DFT results

We ran r2SCAN on the Heusler TiAlRu2 (110) surface (6.4 Å film) and found that its density of states within about 0.2 eV of the Fermi level is 0.592 states/eV per atom.
When the CrB-type calcium monosilicide (001) surface in No. 63 (5.8 Å film) is calculated with PBE, the density of states within about 0.2 eV of the Fermi level is 1.109 states/eV per atom.
We ran r2SCAN on C40 tantalum digermanide and found that its density of states within about 0.2 eV of the Fermi level is 0.344 states/eV per atom.
When the BaHg (110) surface in No. 221 (14.4 Å film) is calculated with PBEsol, the density of states within about 0.2 eV of the Fermi level is 0.799 states/eV per atom.
We ran PBEsol on the (001) surface of Ta3Ge5Si in C2 (13.4 Å film) and found that its density of states within about 0.2 eV of the Fermi level is 0.637 states/eV per atom.
When ordered InP0.5Sb0.5 in No. 156 is calculated with PBEsol, the density of states within about 0.2 eV of the Fermi level is 0.057 states/eV per atom, the shear modulus (Hill average) is 23.06 GPa, the Young's modulus (Hill average) is 60.14 GPa, the elastic constant C11 is 82.52 GPa, the elastic constant C12 is 38.55 GPa and the elastic constant C13 is 28.81 GPa.
When HfSeTe in No. 156 is calculated with PBE+D3(BJ), the density of states within about 0.2 eV of the Fermi level is 0.221 states/eV per atom and the mean Fermi velocity is 4.167 10⁵ m/s.
When Hf3C2N in No. 139 is calculated with PBE, the density of states within about 0.2 eV of the Fermi level is 0.195 states/eV per atom.
When a thin film exposing the (010) face of titanium disilicide (about 10 Å thick) is calculated with PBE, the density of states within about 0.2 eV of the Fermi level is 0.543 states/eV per atom.
We ran PBE on the (110) surface of HfOs in Pm-3m (11.4 Å film) and found that its density of states within about 0.2 eV of the Fermi level is 0.611 states/eV per atom.
We ran PW91 on an isolated sheet of VSSe in No. 186 (1 layer) (remark: doubtful) and found that its density of states within about 0.2 eV of the Fermi level is 0.879 states/eV per atom.
We ran PBEsol on a thin film exposing the (0001) face of Mg3Sn (about 10 Å thick, with Zn for the outermost Mg) (remark: doubtful) and found that its density of states within about 0.2 eV of the Fermi level is 0.463 states/eV per atom.
We ran LDA on a (100) film of RuP (about 8 Å thick) and found that its density of states within about 0.2 eV of the Fermi level is 0.796 states/eV per atom.
When the L10 NiPt (101) surface in No. 123 (17.4 Å film) is calculated with PW91, the density of states within about 0.2 eV of the Fermi level is 1.529 states/eV per atom, the spin polarisation near the Fermi level is -55.79 % and the largest spin moment on one atom is 0.823 μB.
We ran PBEsol on the LuAl3 (10-10) surface in No. 194 (10.5 Å film) and found that its density of states within about 0.2 eV of the Fermi level is 0.422 states/eV per atom.
We ran revPBE on FeB-type manganese monoboride and found that its density of states within about 0.2 eV of the Fermi level is 0.491 states/eV per atom, its spin polarisation near the Fermi level is 28.85 % and its largest spin moment on one atom is 1.911 μB.